When Nb (Im-3m) is calculated with r²SCAN + Boltzmann transport (remark: the phonons aren't converged; the mean free path is too short for Boltzmann transport to be reliable), the electron mean free path λ at 295 K, from the ρλ product and the phonon-limited resistivity is 2.02 nm and the electronic mean free path at 295 K, weighted by contribution to the current is 2.37 nm.
We ran transition-state theory on HSE06-D3(BJ)//r²SCAN+rVV10 on tetrakis(dimethylamido)hafnium adsorbed on a full inhibitor layer of (dimethylamino)trimethylsilane (bound by SiMe3(NMe2) + H* → SiC3H9* + C2H7N; 2.7 per nm²) on amorphous Al2O3 with 7.2 OH per nm² (1.11 nm² cell, gas at 10 Pa) (remark: not checked against measurements; one patch of a glass that a learned potential made; the slab has a lower form; with estimated vibrations) and found that its log10 of the equilibrium fractional coverage by the intact molecule at 250 °C, ignoring reactions is -7.8.
When dissociative electron ionisation of an isolated MoOBr$_{3}$ molecule into MoOBr$_{2}$⁺, atomic bromine and 2 outgoing electrons is calculated with B2GP-PLYP-D3(BJ)//ωB97X-D3(BJ) (remark: not checked against measurements), the thermodynamic threshold energy at 0 K is 11.69 eV.
When a surface O atom (bonded to Si, and to Si of the adsorbate; 0.3 Å below the adsorbate-free surface's top heavy atom) beside the adsorbed product of the step O-SiH3* + O3 → O-SiH2(OOOH)* (earlier: SiH3(NiPr2) binds at O-H and loses NiPr2 as HNiPr2) on α-cristobalite SiO$_{2}$(101) slab with single (Q3) silanols at a coverage of 4.9 nm⁻² (adsorbed at an areal density of 0.61/nm²) is calculated with PBEsol ΔSCF on r²SCAN+rVV10 geometries (remark: its lab check passed, but had no case like this; the product may have lower forms), the BE(O 1s) relative to E$_{vac}$ of the surface prior to adsorption (single-line experimental calibration) is 538.05 eV and the ΔE$_{B}$(O 1s) relative to the substrate line is 0.11 eV.
When Sc,Nb-codoped polar orthorhombic HfO$_{2}$ (Pca2₁) with 6.25% Sc and 6.25% Nb on the cation sites (stress-free, one Hf$_{28}$Sc$_{2}$Nb$_{2}$O$_{64}$ SQS, homogeneous ferroelectric reversal, oxygen shifting across the cation planes via the Pbcm phase) is calculated with PBEsol (remark: the same calculation in r2SCAN+rVV10 missed its lab check; real films switch at far lower fields), the theoretical intrinsic coercivity from the steepest slope of the polarization-reversal path, forward is 17.7 MV/cm and the intrinsic coercive field from the maximum slope of the switching path, backward is 17.5 MV/cm.
When an In atom (bonded to 5 O; 3.20 Å from the defect) at interstitial H (charge +1; as a hydroxyl; nearest metals In at 2.6 Å, In at 2.6 Å, In at 2.9 Å, In at 3.2 Å and Ga at 3.4 Å) in amorphous In-Ga oxide (In:Ga = 2:1) is calculated with r2SCAN (remark: such values missed their lab check, which had only other elements; a learned potential made the glass), the ¹¹⁵In C_Q is 270 MHz and the electric field gradient asymmetry parameter is 0.56.
We ran HSE06 on r²SCAN geometries on an O atom (bonded to 3 In; 2.93 Å from the defect) at an O vacancy holding one H (charge +1; as H on metal; the missing O was bonded to 4 In; nearest metals In at 2.1 Å, In at 2.2 Å, In at 2.3 Å, In at 3.0 Å and Ga at 3.3 Å) in amorphous In-Ga mixed oxide with a molar In-to-Ga ratio of 3:1 (remark: such values missed their lab check; a learned potential made the glass) and found that its ¹⁷O QCC (C_Q) is 5.12 MHz.
When Mg interstitial at the Lomer dislocation in silicon (Fd$\bar{3}$m) (Burgers vector 1/2⟨110⟩, line along ⟨110⟩, glide plane (001), core structure: 5/7 ring, one defect per 15.4 Å of line) is calculated with dielectric-dependent r²SCAN hybrid on r²SCAN geometries (remark: the same calculation in r2SCAN missed its lab check; the crystal between the cell's cores is strongly sheared), the binding energy to the dislocation (positive = attractive) for a mid-gap Fermi level, charge state +1 at the core and +2 in the bulk is 1.00 eV.
We ran transition-state theory with Eckart tunneling on ωB97M-V//ωB97X-D3(BJ) on the gas-phase ligand-exchange reaction TaI$_{5}$ + SiH$_{2}$Cl$_{2}$ → TaClI$_{4}$ + SiH$_{2}$ClI (remark: not checked against measurements) and found that its log10 of the reaction efficiency k/k$_{coll}$ at 100 °C in the high-pressure limit is -15.6, its log10 of the reaction efficiency k/k$_{coll}$ at 200 °C in the high-pressure limit is -13.5, its log10 of the reaction efficiency k/k$_{coll}$ at 300 °C in the high-pressure limit is -12.2 and its log10 of the reaction efficiency k/k$_{coll}$ at 400 °C in the high-pressure limit is -11.2.
We ran B2GP-PLYP-D3(BJ)//ωB97X-D3(BJ) on the gas-phase ion-pair formation e⁻ + Ru(C2Me2)(CO)4 → Ru(CO)4⁻ + MeC≡CMe⁺ + e⁻ (C2Me2: 2-butyne) (remark: not checked against measurements) and found that its thermodynamic threshold energy at 0 K is 8.52 eV.
When an isolated system of one neutral cobalt atom and one neutral bromine atom (zero of energy at infinitely separated atoms, lowest electronic state obtained) is calculated with scalar-relativistic MP2 (remark: not checked against measurements), the interatomic potential at 0.9 Å is 166.5 eV, the interatomic potential at 1 Å is 99.20 eV, the interatomic potential at 1.1 Å is 61.23 eV, the interatomic potential at 1.2 Å is 37.25 eV, the interatomic potential at 1.3 Å is 22.39 eV and the interatomic potential at 1.4 Å is 12.88 eV.
When the surface reaction SiH$_{2}$OC(CH$_{3}$)(CHC(CH$_{3}$)(O))_ads → acac_ads + SiH$_{2}$_ads on Rh(211) (acac: acetylacetonate) is calculated with rev-vdW-DF2 (remark: the barrier may be too low, as DFT didn't follow the whole path), the breaking O-Si bond distance at the TS is 2.86 Å, the rigid-slab imaginary frequency at the first-order saddle point, given as a positive number is 51 cm^-1, the q$_{Bader}$(ads) at the TS is 0.13 e and the zero-point energy correction to the forward activation energy is -0.02 eV.
When the CH$_{3}$CHC(O)CHCHCCH + O → CH$_{2}$CHC(O)CHCHCCH + OH reaction with all species adsorbed on Mo(110) is calculated with rev-vdW-DF2 (remark: not checked against measurements), the energy of reaction with all species adsorbed separately is 0.52 eV.
We ran CCSD(T)//ωB97X-D3(BJ) on ZnFBr → ZnF + Br (gas phase) (remark: not checked against measurements) and found that its bond dissociation energy at 0 K is 3.92 eV.
We ran PBEsol ΔSCF on r²SCAN+rVV10 geometries on a C atom (in C7H9Ru; bonded to 3 H and C) of the adsorbed product of the step O-H* + Ru(EtCp)2 → O-Ru(EtCp)* + EtCpH on hydroxylated m-HfO$_{2}$($\bar{1}$11) slab with 2.3 singly coordinated and 2.3 bridge-bonded OH groups per nm² of surface (adsorbed at an areal density of 0.76/nm²) (remark: its lab check passed, but had no case like this; the product may have lower forms) and found that its BE(C 1s) relative to E$_{vac}$ of the surface prior to adsorption (single-line experimental calibration) is 289.80 eV.
When polar orthorhombic (Pca21) Hf$_{0.5}$Zr$_{0.5}$O$_{2}$ ((111)-oriented film, ε = +3% (biaxial), one Hf$_{16}$Zr$_{16}$O$_{64}$ special quasirandom structure, monodomain, x1 along the long cell axis, x3 along P referenced to fluorite) is calculated with r2SCAN (remark: not checked against measurements), the effective piezoelectric coefficient d$_{33}$,f of a clamped film along the film normal is -0.43 pm/V.
We ran rev-vdW-DF2 on r²SCAN+rVV10 geometries on the reaction Si-O + HF → Si-F + H-O of one molecule with one Si-O bond in non-crystalline SiO$_{2}$ with 1 mol of OH per 6 mol of Si (simulation cell Si$_{36}$O$_{75}$H$_{6}$) (attack on the Si of an SiO4 unit at one 1.64 Å bond chosen for a low saddle point, leaving O shared by 2 Si with a bridging angle of 120°) (remark: barely checked against measurements; the glass is a bond-switching model; probably about 0.2 eV too low, to judge by coupled cluster on molecules; counted from a lower form of the glass) and found that its E(TS) − E(free molecule) − E(empty glass) is 0.56 eV.
When 1,2,4-triazole adsorbed on bare α-MoO3(010) (coverage 0.77 per nm², intact) is calculated with r²SCAN+rVV10, the sum of the net atomic Bader charges over the adsorbate is 0.04 e and the adsorption-induced change in vacuum level, ΔE$_{vac}$ is -0.48 eV.
We ran DD-r²SCAN on a complex of a substitutional nitrogen dopant and a substitutional silicon dopant ($\mathrm{N_{Ge}}$–$\mathrm{Si_{Ge}}$) in germanium (overall spin moment 1 μB when the defect charge is 0, 0 μB when it is -1) (remark: such values missed their lab check) and found that its PL band width W(0 K) for electron capture by the 0 state is 0.11 eV.
We ran ωB97M-V//ωB97X-D3(BJ) on gaseous Mo(C2Me2)(CO)3 (name: (2-butyne)tricarbonylmolybdenum) (remark: not checked against measurements) and found that its electron affinity (adiabatic) is 1.68 eV.
We ran LDA on a coherent, periodic (110) multilayer of perovskite-phase SrTiO$_{3}$ and CaZrO$_{3}$ (1 and 1 cation planes in turn, stress-free, space group Ccc2, pseudocubic axes a ≤ b) (remark: not checked against measurements; omits the quantum motion that keeps real SrTiO3 non-polar) and found that its avg. Ti polar shift ∥ a is 0.000 Å, its average b-axis polar displacement of titanium atoms is 0.000 Å and its average Ti polar off-centering along c is 0.225 Å.
When a full inhibitor layer of (dimethylamino)trimethylsilane (bound by SiMe3(NMe2) + H* → SiC3H9* + C2H7N) on Si$_{0.5}$Ge$_{0.5}$(100)(2×1) at 1 ML H coverage (one H on each dimer atom) (in-plane cell area 1.22 nm², areal density of 2.4 molecules/nm²) is calculated with ωB97M-V//r²SCAN+rVV10 (remark: r2SCAN+rVV10 missed its lab check on layers' densities and losses; this layer may not form), the mean ΔE$_{r}$ per molecule is -0.01 eV and the reaction energy of putting back the most weakly held molecule is 0.13 eV.
When Hf$_{0.5}$Zr$_{0.5}$O$_{2}$:Al,Ce (P21/c monoclinic), Al on 12.5% and Ce on 6.25% of cation sites, compensating vacancies on 3.12% of O sites (fully relaxed Hf$_{13}$Zr$_{13}$Al$_{4}$Ce$_{2}$O$_{62}$ supercell, one special quasi-random structure) is calculated with r²SCAN+rVV10 (remark: not checked against measurements), the pseudocubic lattice parameter, shortest axis is 5.098 Å, the intermediate pseudocubic lattice constant is 5.146 Å and the longest edge of the pseudocubic cell is 5.293 Å.
When the gas-phase abstraction Ni(tmeda)Cl2 + CH3 → Ni(CH3N(CH2)CH2CH2N(CH3)CH3)Cl2 + CH4 (tmeda: tetramethylethylenediamine) is calculated with transition-state theory with Eckart tunneling on ωB97M-V//ωB97X-D3(BJ) (remark: not checked against measurements; spin-contaminated), the log10 of the reaction efficiency k/k$_{coll}$ at 100 °C in the high-pressure limit is -20.5, the log10 of the reaction efficiency k/k$_{coll}$ at 200 °C in the high-pressure limit is -17.4, the log10 of the reaction efficiency k/k$_{coll}$ at 300 °C in the high-pressure limit is -15.3 and the log10 of the reaction efficiency k/k$_{coll}$ at 400 °C in the high-pressure limit is -13.8.
When the reaction SiH3I* → SiH2I* + H* on Si/Ti-terminated C54-TiSi2(131) (axes a < b < c) is calculated with RPBE//rev-vdW-DF2 (remark: it probably has a faster way to split), the activation energy from the adsorbed reactant is 0.01 eV and the transition-state energy referenced to the vapour-phase reactant is -0.78 eV.
When atomic H adsorbed on hydroxylated anatase TiO2(001), with 4.7 terminal OH per nm² (areal density of adsorbates: 0.78 nm⁻²) is calculated with rev-vdW-DF2//r²SCAN+rVV10 (remark: not checked against measurements; a self-trapped state could be lower; the gap nearly closes, so it's sensitive to the cell and method; the real surface's reconstruction is left out), the E$_{slab}$+ads − E$_{slab}$ − E$_{ads}$,free is -2.53 eV and the energy of adsorption from half an isolated H$_{2}$ molecule is -0.10 eV.
When an O atom (neighbours Ga at 1.86 Å (which has 4 O), In at 2.10 Å (5 O), In at 2.15 Å (5 O)) in InGaZnO$_{4}$ (amorphous, quench rate = 270 K/ps) (pristine, quenched model 1) is calculated with HSE06 ΔSCF on r²SCAN geometries (remark: not checked against measurements; a learned potential made the glass), the XPS chemical shift ΔE$_{b}$ of the O 1s level relative to its mean in the defect-free film is -0.25 eV.
We ran PBEsol on wurtzite GaN alloyed with Sc at 25% of the cation sites ((0001) epitaxial film, +3% biaxial strain, alloy modeled by one Ga$_{36}$Sc$_{12}$N$_{48}$ SQS) (remark: not checked against measurements) and found that its unit-cell edge length a is 3.366 Å and its c is 5.049 Å.
When the single Shockley stacking fault (1SSF) (4,2) on the (0001) plane of silicon carbide (P6$_{3}$mc) (6H polytype, Zhdanov notation read towards the Si face, 3% compressive strain normal to the plane, including the work against that constant stress, fault repeat distance 44 Å) is calculated with TASK on r²SCAN geometries (remark: not checked against measurements; a shift away from the gap comes only from the repetition), the calculated band-gap shrinkage is 0.245 eV, the ΔE$_{VBM}$ (E$_{VBM}$ minus that of the perfect crystal) is -0.010 eV and the conduction band offset relative to the perfect crystal (positive upward) is -0.255 eV.
When a complex of a fluorine-on-oxygen substitution and a vacancy on the oxygen sublattice ($\mathrm{F_{O}}$–$\mathrm{V_{O}}$) in monoclinic zirconia (P2$_{1}$/c) (charge 0, spin 1/2, on the O site with 4 Zr at a mean 2.21 Å and the O site with 3 Zr at a mean 2.09 Å, about C1 symmetry, nucleus: Zr with 6 O at 2.06 to 2.26 Å, 3.34 Å from the atom with the most spin) is calculated with r²SCAN on HSE06 geometries, the integrated spin magnetization in the atom's Voronoi volume is 0.082 electrons.
We ran PBE0-D3(BJ)//ωB97X-D3(BJ) on InF$_{2}$Cl → InFCl + F (gas phase) (remark: not checked against measurements) and found that its bond dissociation energy at 0 K is 4.25 eV.
We ran B2GP-PLYP-D3(BJ)//ωB97X-D3(BJ) on the Cl⁻ + TaClBr$_{3}$⁺ ion-pair channel of gas-phase TaCl$_{2}$Br$_{3}$ under electron impact (remark: not checked against measurements) and found that its thermodynamic threshold energy at 0 K is 6.94 eV.